First-principles data

Formula, Case, Theory, Remark, ¹¹⁵In quadrupolar coupling constant C_Q [MHz], EFG tensor asymmetry
amorphous In-Zn-O with In:Zn = 5:1, "In atom (neighbours O at 2.04, 2.10, 2.12, 2.13 and 2.15 Å; nearest metal In at 3.19 Å; 2.6 Å from the defect) at interstitial H (charge +1; as a hydroxyl; nearest metals In at 2.6 Å, In at 2.8 Å, In at 2.9 Å, In at 2.9 Å and In at 3.1 Å)", LAK on r²SCAN geometries, "such values missed their lab check, which had only other elements; a learned potential made the glass", -139, 0.89
amorphous In-Zn-O with In:Zn = 2:1, "In atom (bonded to 5 O; 3.92 Å from the defect) at interstitial H (charge -1; as H on metal; nearest metals In at 1.9 Å, In at 2.0 Å, In at 2.2 Å, In at 3.0 Å and Zn at 3.3 Å)", DFT-r2SCAN, "such values missed their lab check, which had only other elements; a learned potential made the glass; usually not the lowest form at this charge; includes a lasting rearrangement of the glass", 184, 0.60